Calculated properties

When a C atom (in C7H5CoO2; bonded to O and Co) of reacted CoCp(CO)2 (turned into C7H7CoNO2 (with NH2 from the slab, on Hf)) on aminated m-HfO2(001) (3.8 μ-NH2 nm⁻², 3.8 μ-OH nm⁻²) (surface coverage 0.95 nm⁻²) is calculated with r²SCAN ΔSCF on r²SCAN+rVV10 geometries (remark: not checked against measurements; the surface is metastable, as it has a lower form; other products may be lower; less sure, as electrons probably drifted into a level that the hole pulls down), the core-level C 1s binding-energy shift (relative to C bonded to O and Co in gaseous CoCp(CO)2) is -2.22 eV and the final-state (screening) part of the C 1s shift (relative to C bonded to O and Co in gaseous CoCp(CO)2) is -1.53 eV.
We ran r²SCAN ΔSCF on r²SCAN+rVV10 geometries on a C atom (bonded to 3 H and C; C-C 1.52 Å) of intact adsorbed SiH3(NiPr2) on bare GaN(10-10) surface (surface coverage 1.01 nm⁻²) (remark: not checked against measurements; at best metastable, as a reacted form is lower) and found that its ΔBE(C 1s) vs. C bonded to 3 H and C in SiH3(NiPr2)(g) is -0.27 eV, its initial-state contribution to the C 1s core-level shift relative to C bonded to 3 H and C in gas-phase SiH3(NiPr2) is 1.01 eV and its core-hole screening contribution to the C 1s binding energy shift with respect to C bound to 3 H and another C in gaseous SiH3(NiPr2) is -1.28 eV.
When a C atom (in C12H33N4Zr; bonded to 3 H and N; one of 4 alike) of reacted Zr(NEtMe)4 (turned into C12H33N4Zr (with H from the slab, on O)) on α-SiO2(0001) (quartz) with 9.7 geminal Si–OH groups per nm² (surface coverage 0.70 nm⁻²) is calculated with PBEsol ΔSCF on r²SCAN+rVV10 geometries (remark: not checked against measurements; other products may be lower), the C 1s core-level shift (CLS) vs. gas-phase Zr(NEtMe)4 C bonded to 3 H and N, mean of 4 alike atoms is -0.10 eV.
We ran PBEsol ΔSCF on r²SCAN+rVV10 geometries on a C atom (in C4H10AlO; bonded to 3 H and Al) of reacted AlMe2(OiPr) (split into C4H10AlO (on Mo and O) and CH3 (on Mo)) on Mo(110)-(2×1) with 0.5 ML of O in threefold hollow sites (surface coverage 0.89 nm⁻²) (remark: not checked against measurements; other products may be lower; the hole is probably overscreened in this small cell) and found that its ΔBE (C 1s, adsorbate-free surface WF added) vs. C bonded to 3 H and Al in the gas-phase DMAI monomer, AlMe2(OiPr) is -0.15 eV.
When a C atom (bonded to 3 H and Al; one of 2 alike) of intact adsorbed AlMe2Cl on hydroxylated anatase TiO2(001) at a terminal OH coverage of 4.7 nm⁻² (surface coverage 0.78 nm⁻²) is calculated with r²SCAN ΔSCF on r²SCAN+rVV10 geometries (remark: not checked against measurements; the real surface's full reconstruction is left out; at best metastable, as a reacted form is lower), the ΔBE(C 1s) vs. C bonded to 3 H and Al in AlMe2Cl(g) is -1.56 eV, the initial-state C 1s core-level binding-energy shift (reference: C bonded to 3 H and Al in gaseous AlMe2Cl) is -0.52 eV and the C 1s core-level shift, final-state (screening) term, referenced to C bound to 3 H and Al in gaseous Al(CH3)2Cl is -1.04 eV.
We ran HSE06 ΔSCF on r²SCAN+rVV10 geometries on a C atom (in C8H26HfN4; bonded to 3 H and N; one of 8 alike) of reacted Hf(NMe2)4 (turned into C8H26HfN4 (with H2 from the slab, on O)) on surface-hydroxylated m-ZrO2(001) (7.5 OH_br/nm²) (surface coverage 0.93 nm⁻²) (remark: not checked against measurements; other products may be lower) and found that its core-level C 1s binding-energy shift relative to C bonded to 3 H and N in gaseous Hf(NMe2)4, a mean over 8 such atoms is -0.04 eV.
We ran r²SCAN ΔSCF on r²SCAN+rVV10 geometries on a C atom (in C3H8HfN; bonded to 3 H and N) of the adsorbed product of the step O-H* + (O)2Hf(NEtMe)2* → (O)3Hf(NEtMe)* + HNEtMe (earlier: Hf(NEtMe)4 binds at O-H and loses NEtMe as HNEtMe, then the grafted group loses NEtMe as HNEtMe to another O-H) on hydroxylated α-Al2O3(0001) slab carrying 15.3 bridging OH groups per square nanometer of surface (surface coverage 0.73 nm⁻²) (remark: not checked against measurements; the product may have lower forms) and found that its C 1s core-level shift (CLS) vs. C bonded to 3 H and N in gas-phase TEMAH, averaged over 4 such atoms is -0.98 eV, its initial-state C 1s chemical shift relative to C bonded to 3 H and N in gaseous Hf(NEtMe)4, averaged over 4 such sites is -0.49 eV and its ΔEFS for C 1s relative to C bonded to 3 H and N in gaseous Hf(NEtMe)4, mean of 4 such atoms is -0.49 eV.
When a C atom (bonded to H, O and 2 C) of intact adsorbed AlMe2(OiPr) on TaN(100) (cubic, clean, distorted) (surface coverage 0.65 nm⁻²) is calculated with PBEsol ΔSCF on r²SCAN+rVV10 geometries (remark: not checked against measurements; the thin slab distorts; the surface is metastable, as it has a lower form; the slab is probably too thin, so it may be 0.4 eV off; the hole is probably overscreened in this small cell), the core-level C 1s binding-energy shift (relative to C bonded to H, O and 2 C in gaseous AlMe2(OiPr), after adding the adsorbate-free surface's work function) is -1.19 eV.